Crystal	Symmetry	Functional	Result
orthorhombic Lu2PoS2	Immm	r²SCAN+rVV10	distance to the next valence band 0.50 eV
orthorhombic Nb8LaO14	Pbam	DFT-r2SCAN	elastic constant (C11) 257 GPa; elastic constant (C12) 156 GPa; elastic constant (C13) 135 GPa; elastic constant (C22) 347 GPa; elastic constant (C23) 140 GPa; elastic constant (C33) 378 GPa
orthorhombic Sc3Sb2	Pnma	DFT-r2SCAN	states at the Fermi level per eV per atom of its element (Sc 3d) 0.97; states at the Fermi level per eV per atom of its element (Sb 5s) 0.005; states at the Fermi level per eV per atom of its element (Sb 5p) 0.077
tetragonal CuPt2Zr	P4/mmm	DFT-r2SCAN	volume 16.1 Å³/atom
tetragonal AlZn3Mg4Ba2	P-4m2	DFT-r2SCAN	site moments (Ba) 0.04 μB
cubic PdIrYCa	F-43m	DFT-r2SCAN	states at Fermi level with spin-orbit coupling 0.13 per eV per atom
hexagonal Au4Zr3Ge2	P-62m	DFT-r2SCAN	interband ε2 (3 eV) 19; interband ε2 (5 eV) 11
CuAu-ordered GaAs0.5P0.5	P-4m2	r²SCAN shifted to the HSE06 gap	refractive index at long wavelengths 3.11; electronic permittivity 9.67; refractive index at 589 nm 3.54; birefringence at long wavelengths 0.003; birefringence at 589 nm 0.014; onset of direct absorption at 1 per μm 2.03 eV
monoclinic TlRb3Cs2Cl6	C2/m	r²SCAN+rVV10	distance to the next valence band 0.60 eV
tetragonal AlCd2NaSe4	I-42m	r²SCAN+rVV10	distance to the next valence band 0.15 eV
tetragonal Be12W	I4/mmm	DFT-r2SCAN	unscreened plasma energy of free electrons 4.16 eV; least unscreened plasma energy over polarisations 3.68 eV; lowest plasmon 20.61 eV; plasmonic quality −ε1/ε2 at 633 nm 0.40; sunlight absorbed by an opaque piece 43 %; daylight through a 10 nm film 37 %
rhombohedral Ag6SbAsS6	R3	DFT-r2SCAN	mean Bader basin volume (Ag) 21.0 Å³; mean Bader basin volume (Sb) 25.1 Å³; mean Bader basin volume (As) 20.5 Å³; mean Bader basin volume (S) 23.5 Å³
C16H20CaO12P2	P-1	r²SCAN+rVV10 shifted to the HSE06 gap	onset of direct absorption at 1 per μm 4.28 eV; theoretical onset above band gap 0.03 eV; onset of direct absorption at 10 per μm 4.62 eV; direct absorption at 589 nm 0.00 per μm; efficiency of an ideal solar cell 0.5 μm thick by direct absorption 0.0 %
tetragonal Ba2SbTe5	I4mm	r²SCAN+rVV10	volume 37.6 Å³/atom
orthorhombic SnCoZr	Pnma	DFT-r2SCAN	mean Bader basin volume (Zr) 15.0 Å³; mean Bader basin volume (Co) 16.9 Å³; mean Bader basin volume (Sn) 21.6 Å³
triclinic C24H22I6S6	P-1	DFT-HSE06	theoretical least direct gap 1.47 eV; theoretical band gap with spin-orbit coupling 1.32 eV; theoretical least direct gap with spin-orbit coupling 1.35 eV